Calculated properties

Compound; Case; Functional; Remark; Initial-state In 1s core-level binding energy shift relative to the In average in the defect-free film [eV]; Initial-state chemical shift of the In 1s XPS binding energy from the same atom's defect-free value [eV]
amorphous InGaZnO₄ (a-InGaZnO₄); "In atom (bonded to 6 O; 3.47 Å from the defect) at an O vacancy holding one H (charge +1; as H on metal; the missing O was bonded to 2 Ga and 1 Zn; nearest metals Ga at 1.8 Å, Zn at 2.0 Å, Ga at 2.8 Å, In at 2.9 Å and In at 3.4 Å)"; r²SCAN; "not checked against measurements; a learned potential made the glass; includes a lasting rearrangement of the glass; without the cell's charged background, about 0.2 eV higher per unit of positive charge; with the core hole its sign may differ"; -0.21; -0.01